DFT results

Formula  Symmetry  System  Method  Result
L10 FeNi  -  (110) facet, 8.7 Å film  PBEsol  mean distance to the nearest neighbour 2.442 Å; distance between the film's outermost nuclei 6.974 Å; shortest distance between two atoms 2.426 Å
Ga₂AlAs₂Sb  P3m1  (112̄0) facet, 8.4 Å film  PBE  mean distance to the nearest neighbour 2.509 Å; distance between the film's outermost nuclei 7.276 Å; shortest distance between two atoms 2.453 Å
B2 CoFe  Pm3̄m  (110) facet, 11.9 Å film  PBEsol  mean distance to the nearest neighbour 2.391 Å; distance between the film's outermost nuclei 9.955 Å; shortest distance between two atoms 2.326 Å
NbWSi4  C2/m  (100) surface, 8.0 Å film  PBEsol  mean distance to the nearest neighbour 2.550 Å; distance between the film's outermost nuclei 6.386 Å; shortest distance between two atoms 2.526 Å
K₄ZnAs₂  R3̄m  (112̄0) facet, 11.4 Å film  PBEsol  mean distance to the nearest neighbour 2.827 Å; distance between the film's outermost nuclei 8.627 Å; shortest distance between two atoms 2.287 Å
CoIrSi₄  P4/mmm  (101) facet, 12.8 Å film  PBE  mean distance to the nearest neighbour 2.307 Å; distance between the film's outermost nuclei 10.90 Å; shortest distance between two atoms 2.253 Å
WSiC₂  P6₃mc  (112̄0) facet, 4.6 Å film  PBEsol  mean distance to the nearest neighbour 1.864 Å; distance between the film's outermost nuclei 3.258 Å; shortest distance between two atoms 1.802 Å
fcc Yb  Fm3̄m  (001) facet, 21.5 Å film  r2SCAN  mean distance to the nearest neighbour 3.798 Å; distance between the film's outermost nuclei 18.91 Å; shortest distance between two atoms 3.797 Å
BiSb  P2₁/m  (010) facet, 6.7 Å film  PBE  mean distance to the nearest neighbour 2.881 Å; distance between the film's outermost nuclei 4.416 Å; shortest distance between two atoms 2.783 Å
ZrP₂  Pnma  (010) facet, 7.0 Å film  PBE  mean distance to the nearest neighbour 2.452 Å; distance between the film's outermost nuclei 5.715 Å; shortest distance between two atoms 2.257 Å
Ge₃C  R3m  (112̄0) facet, 7.2 Å film  PBEsol  mean distance to the nearest neighbour 2.089 Å; distance between the film's outermost nuclei 6.849 Å; shortest distance between two atoms 1.927 Å
YSc₂N₃  Immm  (010) facet, 4.6 Å film  PBEsol  mean distance to the nearest neighbour 2.151 Å; distance between the film's outermost nuclei 2.560 Å; shortest distance between two atoms 2.098 Å
γ-MoC  P-6m2  (11-20) surface, 4.4 Å film  PBE  mean distance to the nearest neighbour 2.074 Å; distance between the film's outermost nuclei 2.688 Å; shortest distance between two atoms 2.034 Å
FeB-type TiSi  -  (010) facet, 3.6 Å film  LDA  mean distance to the nearest neighbour 2.455 Å; distance between the film's outermost nuclei 2.082 Å; shortest distance between two atoms 2.370 Å
cubic SrF2  Fm-3m  (110) surface, 10.4 Å film  PBE  mean distance to the nearest neighbour 2.474 Å; distance between the film's outermost nuclei 8.232 Å; shortest distance between two atoms 2.420 Å
ZrTiSi2  Pmn21  (100) surface, 3.7 Å film  PBE  mean distance to the nearest neighbour 2.523 Å; distance between the film's outermost nuclei 2.108 Å; shortest distance between two atoms 2.407 Å
wurtzite AlP  -  (112̄0) facet, 7.7 Å film  PBEsol  mean distance to the nearest neighbour 2.324 Å; distance between the film's outermost nuclei 6.151 Å; shortest distance between two atoms 2.302 Å
MoFe2B4  -  (001) film, about 12 Å thick, with Co for the outermost Fe  PBEsol  mean distance to the nearest neighbour 1.924 Å; height between the outermost atoms 10.69 Å; distance from a replaced site to the nearest atom of the rest of the film 1.990 Å
BeCoNiGe  F4̄3m  (110) facet, 3.9 Å film  PBEsol  mean distance to the nearest neighbour 2.267 Å; distance between the film's outermost nuclei 2.367 Å; shortest distance between two atoms 2.224 Å
Ag₂CuSn  Pmn2₁  (100) facet, 9.5 Å film  PBE  mean distance to the nearest neighbour 2.819 Å; distance between the film's outermost nuclei 7.259 Å; shortest distance between two atoms 2.716 Å
CoCuSi₄  R3̄m  (112̄0) facet, 5.8 Å film  PBEsol  mean distance to the nearest neighbour 2.323 Å; distance between the film's outermost nuclei 4.028 Å; shortest distance between two atoms 2.261 Å
orthorhombic NiGe  Pnma  (010) facet, 5.2 Å film  PBE  mean distance to the nearest neighbour 2.334 Å; distance between the film's outermost nuclei 3.356 Å; shortest distance between two atoms 2.331 Å
HfZrSnSeS5  -  sheet  PBEsol  mean distance to the nearest neighbour 2.533 Å; height between the outermost atoms 3.117 Å; lattice constant a 3.635 Å; lattice constant b 19.07 Å; mean distance from Se to its 3 nearest neighbours 2.675 Å; mean distance from S to its 3 nearest neighbours 2.558 Å
ZrSeTe  P3m1  two-dimensional (2D) nanosheet, 1 layer  PBE+D3(BJ)  mean distance to the nearest neighbour 2.750 Å; height between the outermost atoms 3.411 Å; lattice constant a 3.817 Å
t-ZrO₂  -  (100) facet, 3.6 Å film  PBEsol  mean distance to the nearest neighbour 1.981 Å; distance between the film's outermost nuclei 1.886 Å; shortest distance between two atoms 1.981 Å
1T-SnSSe  -  two-dimensional (2D) nanosheet, 3 layers  PBE+D3(BJ)  mean distance to the nearest neighbour 2.642 Å; height between the outermost atoms 14.96 Å; mean spacing of the layers 5.942 Å
HfSiSe  P4/nmm  (100) surface, 9.0 Å film  r2SCAN  mean distance to the nearest neighbour 2.641 Å; distance between the film's outermost nuclei 7.529 Å; shortest distance between two atoms 2.500 Å
face-centered cubic Pd  -  (001) facet, 17.7 Å film  PBE  mean distance to the nearest neighbour 2.776 Å; distance between the film's outermost nuclei 15.69 Å; shortest distance between two atoms 2.768 Å
ordered Zr₀.₅Ti₀.₅Te₁.₂₅Se₀.₇₅  -  two-dimensional (2D) nanosheet  PBE  mean distance to the nearest neighbour 2.694 Å; height between the outermost atoms 3.700 Å; lattice constant a 7.565 Å; lattice constant b 13.16 Å; mean distance from Se to its 3 nearest neighbours 2.617 Å; mean distance from Te to its 3 nearest neighbours 2.866 Å
MoSeTe  Cm  two-dimensional (2D) nanosheet, 2 layers  rev-vdW-DF2  mean distance to the nearest neighbour 2.606 Å; height between the outermost atoms 10.35 Å; mean spacing of the layers 6.721 Å
Cu₂SeBr  R3m  (112̄0) facet, 3.9 Å film  PBEsol  mean distance to the nearest neighbour 2.286 Å; distance between the film's outermost nuclei 2.306 Å; shortest distance between two atoms 2.259 Å
VPtNi  C2/c  (001) facet, 8.5 Å film  PBEsol  mean distance to the nearest neighbour 2.500 Å; distance between the film's outermost nuclei 6.437 Å; shortest distance between two atoms 2.473 Å